Calculated properties

[ScCl(H$_{2}$O)$_{5}$]²⁺(aq) ⇌ [ScCl(OH)(H$_{2}$O)$_{4}$]⁺(aq) + H⁺(aq) was studied in ωB97M-V/SMD//B3LYP-D4 with 12 explicit outer waters plus a DLPNO-CCSD(T) correction found without them (remark: the same calculation in ωB97M-V/SMD missed its lab check; the method's mean absolute error on like measurements is 1.9 log units), where its negative base-10 logarithm of the acid dissociation constant at 25 °C equals 4.3.